Computed values

PET-OMat-S (machine-learned potential) gives Pt2GeSi [P4/nmm] a formation enthalpy of -0.5 eV atom⁻¹.